Calculated properties

Compound & Case & Functional & Remark & log10 of the rate constant in s⁻¹ for passage from the adsorbed state through the TS at 25 °C & log10 of the rate constant in s⁻¹ for passage from the adsorbed state through the TS at 250 °C & log10 of the rate constant in s⁻¹ for passage from the adsorbed state through the TS at 600 °C \\
\hline
α-quartz SiO2(0001) (bare, siloxane-bridged surface, no silanols) & etch step (*O)3SiF + HF(g) + NH3(g) → (*O)2SiF2 + *OH + NH3(g) (HF breaking the Si-O back bond, with NH3 as the proton's relay; once the site has reacted with 1 HF), 1.44 nm² surface cell & transition-state theory on HSE06-D3(BJ)//r²SCAN+rVV10 with a CCSD(T) cluster correction & r2SCAN+rVV10 missed its lab check on barriers; the products lie above the transition state & 5.6 & 7.9 & 9.1 \\